Computed values

HfO2 (Pca21), Ti on Hf's site, charge +1, spin 1/2, about C1 symmetry, nucleus: O with 2 Hf at 2.13 to 2.26 Å, 1 Ti at 2.14 Å and 1 O at 2.29 Å, with the most spin by HSE06 (remark: a lower, rearranged state exists; the electron may be partly the host's own) => ¹⁷O hyperfine coupling (Axx + Ayy + Azz)/3 -58.7 MHz, axial component of the ¹⁷O hyperfine tensor, (A∥ − A_iso)/2 -93.1 MHz, ¹⁷O nuclear quadrupole coupling e²Qq/h -9.13 MHz, asymmetry parameter of the electric-field-gradient (EFG) tensor 0.06, Voronoi spin population of the atom 0.595 electrons, spin-up minus spin-down s occupation in the atom's PAW sphere 0.011 electrons
alpha-Al2O3 (R-3c), Mo on Al's site, charge +2, spin 1/2, about C1 symmetry, nucleus: O with 3 Al at 1.89 to 2.05 Å and 1 Mo at 1.93 Å, 1.93 Å from the atom with the most spin by DD-PBE0 on HSE06 geometries => ¹⁷O hyperfine coupling (Axx + Ayy + Azz)/3 -3.20 MHz, axial component of the ¹⁷O hyperfine tensor, (A∥ − A_iso)/2 -11.3 MHz, ¹⁷O nuclear quadrupole coupling e²Qq/h 3.13 MHz, Voronoi spin population of the atom 0.068 electrons